Calculated properties

- RbFeCl₄ (rubidium tetrachloroferrate(III)) (space group P4/mmm): hybrid DFT (HSE06) largest atomic spin magnetic moment 3.999 μB
- AgTlCrO3 (space group Pnma): DFT (r2SCAN) largest atomic spin magnetic moment 2.700 μB
- Rb₂AgCrF₆ (space group Fm-3m): WC largest atomic spin magnetic moment 2.393 μB
- CrBr₂ (chromium(II) bromide) (space group P4₂/mnm): DFT-PBE largest atomic spin magnetic moment 3.598 μB